Au1 Cs1 P1 Rb1 (Ama2, orthorhombic), neutral cesium antisite on the rubidium site, 32-atom supercell, referenced to the pure elements
functional: PET-OMat-S+D3(BJ) (machine-learned potential)
defect formation enthalpy ΔHf: -0.02 eV

Bi2 K1 Mg2 Na1 (P4mm, tetragonal), neutral potassium-site vacancy, 24-atom supercell, referenced to the pure elements
functional: HSE06
remark: doubtful: it includes the strain energy of another functional's geometry
defect formation enthalpy ΔHf: 1.94 eV

Ge2 Hf1 Ta1 V2 (P4mm, tetragonal), neutral hafnium-site vacancy, 24-atom supercell, referenced to the pure elements
functional: HSE06
remark: doubtful: it includes the strain energy of another functional's geometry
defect formation enthalpy ΔHf: 4.14 eV

Au1 Cu1 (Pmma, orthorhombic), neutral gold-site vacancy, 32-atom supercell, Cu-rich conditions
functional: BEEF-vdW
remark: doubtful: it includes the strain energy of another functional's geometry
defect formation enthalpy ΔHf: 0.61 eV

KNaHg2Br6 (R-3), neutral Hg vacancy, 40-atom cell, from the pure elements
functional: SevenNet-0 (machine-learned potential)
defect formation enthalpy ΔHf: 1.48 eV

La6SiP2S3 (C2/m), neutral Si interstitial, 36-atom cell, from the pure elements
functional: HSE06
remark: doubtful: it includes the strain energy of another functional's geometry
defect formation enthalpy ΔHf: 1.60 eV

Cl6 Mg1 Mn2 (C2/m, monoclinic), neutral manganese-site vacancy, 36-atom supercell, referenced to the pure elements
functional: rVV10
remark: not the ground state
defect formation enthalpy ΔHf: 2.28 eV

SrCa3Zn8 (Cm), neutral Zn vacancy (site 2 of 4), 36-atom cell, from the pure elements
functional: PBEsol
defect formation enthalpy ΔHf: 1.22 eV

In2AlAsSb2 (Pm), neutral In vacancy (site 2 of 4), 24-atom cell, from the pure elements
functional: r2SCAN+SOC
remark: doubtful: it includes the strain energy of another functional's geometry
defect formation enthalpy ΔHf: 2.60 eV

Fe3 Hf2 Sn1 (P63/mmc, hexagonal), neutral hafnium-site vacancy, 36-atom supercell, referenced to the pure elements
functional: PBEsol
defect formation enthalpy ΔHf: 3.24 eV

Cu1 Ru1 Zn2 (C2/m, monoclinic), neutral zinc antisite on the copper site, 36-atom supercell, referenced to the pure elements
functional: r2SCAN+rVV10
remark: doubtful: it includes the strain energy of another functional's geometry
defect formation enthalpy ΔHf: 0.04 eV

ZrTiSi (P31m), neutral Zr vacancy, 27-atom cell, from the pure elements
functional: HSE06
remark: doubtful: it includes the strain energy of another functional's geometry
defect formation enthalpy ΔHf: 5.09 eV

BaMgAuAg (R3m), neutral Mg-on-Au antisite, 32-atom cell, from the pure elements
functional: PBEsol
defect formation enthalpy ΔHf: 1.40 eV

Cr2 Hf2 N5 Zr1 (R-3m, rhombohedral), neutral hafnium antisite on the chromium site, 40-atom supercell, referenced to the pure elements
functional: PBEsol
defect formation enthalpy ΔHf: -3.23 eV

InGa4AsSb4 (Cm), neutral Ga vacancy (site 1 of 4), 30-atom cell, from the pure elements
functional: LDA
remark: doubtful: it includes the strain energy of another functional's geometry
defect formation enthalpy ΔHf: 2.22 eV

Zn2STe (Cm), neutral S vacancy (site 1 of 3), 36-atom cell, from the pure elements
functional: r2SCAN+SOC
remark: doubtful: it includes the strain energy of another functional's geometry
defect formation enthalpy ΔHf: 3.96 eV

Sr2TiAlO6 (Fm-3m), neutral Ti vacancy, 40-atom cell, from the pure elements
functional: r²SCAN
defect formation enthalpy ΔHf: 17.80 eV

As3 In6 P2 Sb1 (P2/m, monoclinic), neutral arsenic-site vacancy (site 1 of 2), 24-atom supercell, referenced to the pure elements
functional: LDA
remark: doubtful: it includes the strain energy of another functional's geometry
defect formation enthalpy ΔHf: 0.76 eV

SrPtAl2 (R-3m), neutral Sr vacancy, 32-atom cell, from the pure elements
functional: r2SCAN+rVV10
defect formation enthalpy ΔHf: 2.15 eV

Eu1 Li1 P1 Se4 (Ama2, orthorhombic), neutral europium-site vacancy, 28-atom supercell, referenced to the pure elements
functional: HSE06
remark: doubtful: it includes the strain energy of another functional's geometry
defect formation enthalpy ΔHf: 5.90 eV

CsFeS2O8 (P-3), neutral S vacancy, 36-atom cell, from the pure elements
functional: LDA
remark: not the ground state; doubtful: it includes the strain energy of another functional's geometry
defect formation enthalpy ΔHf: 8.73 eV

Mo5 Nb4 (P-3m1, trigonal), neutral molybdenum-site vacancy (next to 8 Nb), 36-atom supercell, Nb-rich conditions
functional: r²SCAN
defect formation enthalpy ΔHf: 2.86 eV

F1 Sb1 Sr1 Zn1 (P4/nmm, tetragonal), neutral fluorine-site vacancy, 32-atom supercell, referenced to the pure elements
functional: PBEsol
defect formation enthalpy ΔHf: 6.05 eV

Hf5In3 (Cmmm), neutral In vacancy (next to 10 Hf and 2 In), 32-atom cell, Hf-rich
functional: PBEsol
defect formation enthalpy ΔHf: 2.52 eV